{"compound": "In4SnSb2Se", "space_group": "No. 40", "method": "PBEsol", "energy relative to the I-42m order [meV/atom]": 15.29}
{"compound": "CZGSe", "space_group": "No. 40", "method": "HSE06", "remark": "doubtful: it includes the strain energy of another functional's geometry", "energy relative to the I-42m order [meV/atom]": 2.473}
{"compound": "BeZnPb2As4", "space_group": "No. 1", "method": "HSE06", "remark": "doubtful: it includes the strain energy of another functional's geometry", "energy relative to the I-42m order [meV/atom]": 18.43}
{"compound": "Cu3SbSe4", "space_group": "No. 38", "method": "BLYP", "remark": "doubtful: it includes the strain energy of another functional's geometry", "energy relative to the I-42m order [meV/atom]": 59.69}
{"compound": "MgAgZn2Se4", "space_group": "No. 5", "method": "optPBE-vdW", "remark": "doubtful: it includes the strain energy of another functional's geometry", "energy relative to the I-42m order [meV/atom]": -1.530}
{"compound": "Cu2CrSe4", "space_group": "No. 40", "method": "LDA", "remark": "doubtful: it includes the strain energy of another functional's geometry", "energy relative to the I-42m order [meV/atom]": 134.1}
{"compound": "HfTi2Pt4Sb4", "space_group": "C2", "method": "r2SCAN", "energy relative to the I-42m order [meV/atom]": -2.647}
{"compound": "ordered HgSe0.5Te0.5", "space_group": "No. 24", "method": "HSE06", "remark": "doubtful: it includes the strain energy of another functional's geometry", "energy relative to the I-42m order [meV/atom]": -1.079}
{"compound": "In4AsSb3", "space_group": "Amm2", "method": "r2SCAN", "energy relative to the I-42m order [meV/atom]": 8.269}
{"compound": "Cu2MoSe4", "space_group": "No. 40", "method": "PET-OMat-S (machine-learned potential)", "remark": "doubtful: it includes the strain energy of another functional's geometry", "energy relative to the I-42m order [meV/atom]": 233.7}
{"compound": "MgLi2SiS4", "space_group": "No. 39", "method": "r2SCAN", "remark": "doubtful: it includes the strain energy of another functional's geometry", "energy relative to the I-42m order [meV/atom]": 158.6}
{"compound": "In4PAsSb2", "space_group": "Ama2", "method": "HSE06", "remark": "doubtful: it includes the strain energy of another functional's geometry", "energy relative to the I-42m order [meV/atom]": -0.618}
{"compound": "Cu2GaAlS4", "space_group": "C2", "method": "HSE06", "energy relative to the I-42m order [meV/atom]": -14.73}
{"compound": "SrLi2SiTe4", "space_group": "No. 113", "method": "PBEsol", "energy relative to the I-42m order [meV/atom]": 263.3}
{"compound": "Zn2CuGaSe4", "space_group": "No. 25", "method": "LDA", "energy relative to the I-42m order [meV/atom]": 40.36}
{"compound": "Cu2CdTiSe4", "space_group": "No. 25", "method": "HSE06", "remark": "doubtful: it includes the strain energy of another functional's geometry", "energy relative to the I-42m order [meV/atom]": 42.99}
{"compound": "NaZn2AlSe4", "space_group": "No. 40", "method": "HSE06", "remark": "doubtful: it includes the strain energy of another functional's geometry", "energy relative to the I-42m order [meV/atom]": 59.54}
{"compound": "Cu3AsS4", "space_group": "Pc", "method": "LDA", "remark": "doubtful: it includes the strain energy of another functional's geometry", "energy relative to the I-42m order [meV/atom]": 54.22}
{"compound": "MgHg2ZnSe4", "space_group": "No. 5", "method": "HSE06", "remark": "doubtful: it includes the strain energy of another functional's geometry", "energy relative to the I-42m order [meV/atom]": -2.135}
{"compound": "MgAg2GeTe4", "space_group": "No. 40", "method": "r2SCAN", "energy relative to the I-42m order [meV/atom]": -4.721}
{"compound": "HfZr2Pt4Bi4", "space_group": "No. 5", "method": "r2SCAN", "energy relative to the I-42m order [meV/atom]": 4.122}
{"compound": "CuZn2AlTe4", "space_group": "No. 5", "method": "r²SCAN0", "remark": "doubtful: it includes the strain energy of another functional's geometry", "energy relative to the I-42m order [meV/atom]": 0.983}
{"compound": "Rb2CsNbO4", "space_group": "No. 82", "method": "HSE06", "remark": "doubtful: it includes the strain energy of another functional's geometry", "energy relative to the I-42m order [meV/atom]": 15.29}
{"compound": "Zn4S2SeTe", "space_group": "No. 39", "method": "HSE06", "energy relative to the I-42m order [meV/atom]": -7.499}